RPBE//r²SCAN+rVV10 run on fluorinated monoclinic ZrO2(-111), with 18.0 F per nm², reaction Zr* + 4 F* + SiCl4(g) → Zr vacancy + ZrF3Cl(g) + SiFCl3(g) at a top Zr atom (originally bonded to 6 F; already out on the surface, 6.4 Å from its lattice site), in a rebuilt form of the surface, 1.33 nm² cell (remark: r2SCAN+rVV10 missed its lab check on which materials etch; the surface has many rebuilt forms, and lower ones may exist; the surface is metastable, as it has a lower form) finished: net reaction energy per atom removed = 0.67 eV